Crystal; Symmetry; System; Method; Remark; Change in the ideal tensile strength from the pure host's [%]
W; Im-3m; ordered alloy with Nb on 1 of 16 W sites, neutral W15Nb cell of symmetry Pm-3m, in tension along [100], other stresses relaxed; RPBE; "not checked against measurements; earlier instabilities weren't tested; too small to tell from the k-mesh's error"; 1.3